{"compound": "La2RhIn8", "space_group": "P4/mmm", "method": "anisotropic Eliashberg theory in PBEsol", "anisotropic Eliashberg Tc [K]": 0.0}
{"compound": "thorium monophosphide (ThP)", "space_group": "Fm-3m", "method": "anisotropic Eliashberg theory in PBEsol", "anisotropic Eliashberg Tc [K]": 0.0}
{"compound": "LiCo2Se4", "space_group": "P-3m1", "method": "anisotropic Eliashberg theory in PBEsol", "anisotropic Eliashberg Tc [K]": 0.0}
{"compound": "CaIrP", "space_group": "P213", "method": "anisotropic Eliashberg theory in PBEsol", "anisotropic Eliashberg Tc [K]": 0.0}
{"compound": "Ba2CdBi", "space_group": "Fm-3m", "method": "anisotropic Eliashberg theory in PBEsol", "anisotropic Eliashberg Tc [K]": 3.0}
{"compound": "Pt5AlP", "space_group": "P4/mmm", "method": "anisotropic Eliashberg theory in PBEsol", "anisotropic Eliashberg Tc [K]": 0.0}
{"compound": "Li2Ir", "space_group": "P6/mmm", "method": "anisotropic Eliashberg theory in PBEsol", "anisotropic Eliashberg Tc [K]": 0.0}
{"compound": "copper(II) sulfide (CuS)", "space_group": "F-43m", "method": "anisotropic Eliashberg theory in PBEsol", "anisotropic Eliashberg Tc [K]": 1.6, "expt.": "CuS (covellite): superconducting temperature 1.6 K (approximate)"}